Task: estimate the PET-OMat-S (machine-learned potential) result for the Fe-Co-Pt compound Fe5CoPt4 (Pmmm, orthorhombic).
Answer: Voigt–Reuss–Hill shear modulus 60.77 GPa, Young's modulus (Voigt–Reuss–Hill average) 162.0 GPa, Hill-averaged Poisson ratio 0.333, longitudinal wave velocity of the polycrystalline aggregate 4.198 km/s, transverse acoustic velocity vT in polycrystalline form 2.102 km/s and elastic-constant Debye temperature TD 294.8 K

Q: What does PET-OMat-S (machine-learned potential) give for Mg2Y3Au3In (Amm2)?
A: The Voigt–Reuss–Hill shear modulus is 27.52 GPa, the Young's modulus (Voigt–Reuss–Hill average) is 73.09 GPa, the Hill-averaged Poisson ratio is 0.328, the longitudinal wave velocity of the polycrystalline aggregate is 3.628 km/s, the transverse acoustic velocity vT in polycrystalline form is 1.837 km/s and the elastic-constant Debye temperature TD is 215.3 K.

Q: What does DFT (r2SCAN) give for Li2SiS3 (Cmc2_1, orthorhombic)?
A: The Voigt–Reuss–Hill shear modulus is 18.73 GPa, the Young's modulus (Voigt–Reuss–Hill average) is 48.51 GPa, the Hill-averaged Poisson ratio is 0.295, the longitudinal wave velocity of the polycrystalline aggregate is 5.761 km/s, the transverse acoustic velocity vT in polycrystalline form is 3.106 km/s and the elastic-constant Debye temperature TD is 382.3 K.

Task: estimate the MACE-MPA-0 (machine-learned potential) result for the Co-Ni-Al compound CoNiAl12 (P-1, triclinic).
Answer: Voigt–Reuss–Hill shear modulus 29.63 GPa, Young's modulus (Voigt–Reuss–Hill average) 80.25 GPa, highest Γ-point phonon frequency of the simulation cell 325.8 cm^-1, formation energy referenced to the C2/m phases of NiAl6 and CoAl6 0.158 meV atom⁻¹, Hill-averaged Poisson ratio 0.354 and longitudinal wave velocity of the polycrystalline aggregate 6.209 km/s

Task: estimate the DFT (r2SCAN) result for BeCd3Te2Se2 (Cmm2, orthorhombic).
Answer: Voigt–Reuss–Hill shear modulus 19.08 GPa, Young's modulus (Voigt–Reuss–Hill average) 50.81 GPa, formation energy referenced to the P-43m phases of BeCd3Se4 and BeCd3Te4 17.68 meV atom⁻¹, Hill-averaged Poisson ratio 0.332, longitudinal wave velocity of the polycrystalline aggregate 3.701 km/s and transverse acoustic velocity vT in polycrystalline form 1.858 km/s

Q: What does PET-OMat-S (machine-learned potential) give for VRu3 (Pm-3m)?
A: The Voigt–Reuss–Hill shear modulus is 121.4 GPa, the Young's modulus (Voigt–Reuss–Hill average) is 315.0 GPa, the elastic stiffness c11 is 356.6 GPa, the elastic stiffness c12 is 210.6 GPa, the elastic stiffness c44 is 170.6 GPa and the Hill-averaged Poisson ratio is 0.297.

Task: estimate the DFT (r2SCAN) result for Ag2HgGeO2Te2 (C2, monoclinic).
Answer: Voigt–Reuss–Hill shear modulus 14.49 GPa, Young's modulus (Voigt–Reuss–Hill average) 40.16 GPa, highest Γ-point phonon frequency of the simulation cell 701.2 cm^-1, Hill-averaged Poisson ratio 0.385, longitudinal wave velocity of the polycrystalline aggregate 3.242 km/s and transverse acoustic velocity vT in polycrystalline form 1.400 km/s

Q: What does MACE-MPA-0 (machine-learned potential) give for the Zr-Pd-Ag compound ZrPdAg (I4mm, tetragonal)?
A: The Voigt–Reuss–Hill shear modulus is 48.13 GPa, the Young's modulus (Voigt–Reuss–Hill average) is 129.1 GPa, the elastic stiffness c11 is 154.2 GPa, the elastic stiffness c12 is 129.4 GPa, the elastic stiffness c13 is 99.07 GPa and the elastic stiffness c33 is 267.7 GPa.

Q: What does MACE-MPA-0 (machine-learned potential) give for the Ta-V-Pt compound Ta5VPt2 (P-4m2, tetragonal)?
A: The Voigt–Reuss–Hill shear modulus is 107.5 GPa, the Young's modulus (Voigt–Reuss–Hill average) is 285.9 GPa, the highest Γ-point phonon frequency of the simulation cell is 178.1 cm^-1, the formation energy referenced to the Pm-3n phases of V3Pt and Ta3Pt is 1.226 meV atom⁻¹, the Hill-averaged Poisson ratio is 0.330 and the longitudinal wave velocity of the polycrystalline aggregate is 5.040 km/s.

Q: What does HSEsol give for CaMnFeSi2 (calcium manganese iron silicide) (I-4m2, tetragonal) (remark: doubtful)?
A: The Voigt–Reuss–Hill shear modulus is 50.81 GPa, the Young's modulus (Voigt–Reuss–Hill average) is 125.0 GPa, the elastic stiffness c11 is 138.6 GPa, the elastic stiffness c12 is 37.49 GPa, the elastic stiffness c13 is 45.64 GPa and the elastic stiffness c33 is 165.7 GPa.

Task: estimate the EAM (force field) result for TiMo5PtAl (Pmm2).
Answer: Voigt–Reuss–Hill shear modulus 89.54 GPa, Young's modulus (Voigt–Reuss–Hill average) 234.9 GPa, Hill-averaged Poisson ratio 0.312, longitudinal wave velocity of the polycrystalline aggregate 5.873 km/s, transverse acoustic velocity vT in polycrystalline form 3.072 km/s and elastic-constant Debye temperature TD 402.7 K

Q: What does DFT (PBEsol) give for YScIn2N4 (yttrium scandium indium nitride) (C2/m, monoclinic)?
A: The Voigt–Reuss–Hill shear modulus is 108.1 GPa, the Young's modulus (Voigt–Reuss–Hill average) is 270.6 GPa and the Hill-averaged Poisson ratio is 0.252.

Task: estimate the SevenNet-l3i5 (machine-learned potential) result for the Rh-Cu-Ni compound Rh3CuNi4 (Cmmm, orthorhombic).
Answer: Voigt–Reuss–Hill shear modulus 69.77 GPa, Young's modulus (Voigt–Reuss–Hill average) 188.4 GPa, highest Γ-point phonon frequency of the simulation cell 256.6 cm^-1, formation energy referenced to the Cmmm phases of Rh3Ni5 and Rh3Cu5 -6.141 meV atom⁻¹, Hill-averaged Poisson ratio 0.350 and longitudinal wave velocity of the polycrystalline aggregate 5.437 km/s

Q: What does DFT (PBEsol) give for ZrMoWO8 (zirconium molybdenum tungsten oxide) (Cm, monoclinic)?
A: The Voigt–Reuss–Hill shear modulus is 20.33 GPa, the Young's modulus (Voigt–Reuss–Hill average) is 46.10 GPa, the highest Γ-point phonon frequency of the simulation cell is 1008 cm^-1, the median of the optical transition energies is 6.348 eV, the Hill-averaged Poisson ratio is 0.134 and the longitudinal wave velocity of the polycrystalline aggregate is 3.259 km/s.

Task: estimate the PET-MAD-S 1.6 (machine-learned potential) result for Al3GaS2Se4 (P1, triclinic).
Answer: Voigt–Reuss–Hill shear modulus 22.11 GPa, Young's modulus (Voigt–Reuss–Hill average) 54.15 GPa, highest Γ-point phonon frequency of the simulation cell 486.0 cm^-1, formation energy referenced to the Imm2 phases of Ga2SSe2 and Al2SSe2 0.856 meV atom⁻¹, Hill-averaged Poisson ratio 0.224 and longitudinal wave velocity of the polycrystalline aggregate 4.143 km/s

Q: What does PET-MAD-S 1.6 (machine-learned potential) give for Sr5SnS6 (strontium tin sulfide) (C2/m, monoclinic)?
A: The Voigt–Reuss–Hill shear modulus is 34.21 GPa, the Young's modulus (Voigt–Reuss–Hill average) is 84.57 GPa, the highest Γ-point phonon frequency of the simulation cell is 250.7 cm^-1, the Hill-averaged Poisson ratio is 0.236, the longitudinal wave velocity of the polycrystalline aggregate is 5.094 km/s and the transverse acoustic velocity vT in polycrystalline form is 2.994 km/s.